formula & case & functional & remark & segregation energy from an interstitial site in bulk Si (negative if bound) (most stable site) [eV] \\
\hline
interstitial As at the Σ19 (331)[1-10] symmetric tilt grain boundary in diamond-cubic Si & charge 0, one solute atom per 0.97 nm² & hybrid DFT (HSE06) & not checked against measurements & -1.99 \\